## InGa₃S₆ (R3), Inᵢ× center, 30-atom cell, from the pure elements
GGA-PBE results
remark: doubtful
defect formation energy: 1.3 eV

## 15R-ZnS(112̄0) surface, 5.7 Å film
PBE+D3 results
electron affinity: 3.2 eV
expt.: ZnS (phase not stated): electron affinity 3.82 eV (300 K)

## MnNiCl₂Br₂ (C2/m)
DFT-LDA results
remark: doubtful: it includes the strain energy of another functional's geometry
energy of formation: -0.8 eV/atom

## In₂GaAl₃P₃As₃(010) surface (Cm), 12.1 Å film
r²SCAN results
electron affinity: 4.0 eV

## ZrTi3O8 (Cm), neutral O interstitial, 48-atom cell
GGA-PBE results
largest shift of a host atom: 0.718 Å

## α-LiIO₃, Fᵢ× center, 30-atom cell
BLYP results
remark: doubtful
net spin moment of the cell: 0.118 μB
largest spin moment on one atom: 0.063 μB

## Li₂TaNbO₆ (R3), Vac_Nb× center, 40-atom cell, from the pure elements
GGA-PBEsol results
defect formation energy: 17.9 eV

## Sn₃PbSSe₂Te (Pmmm)
GGA-PBEsol results
energy of formation: -0.4 eV/atom